DFT results

HgZnS2, (100) film, about 10 Å thick (on the ordered crystal's own axes) / r²SCAN / calculated direct band gap 1.594 eV
Pd₂In [Pnma, orthorhombic], (010) surface plane, 4.2 Å film / HSE (remark: doubtful: the cells may differ in a second way, such as a distortion that only some of them made, so their differences needn't come from the stated change) / N(E) within ~0.2 eV of EF 0.325 states/eV per atom
MnAu2Ag [I-4m2], Ni substituting for Ag, 1 in 9 / LDA / N(E) within ~0.4 eV of EF 0.442 states/eV per atom / spin polarisation in the vicinity of the Fermi level -32.81 % / net μ_spin per cell 38.37 μ_B / largest on-site spin moment 4.122 μ_B
Cs₃Li₃Fe₃AsS₅ [P1, triclinic], middle pair / GGA-PBEsol / E_int of the pair (< 0 for attraction) 0.025 eV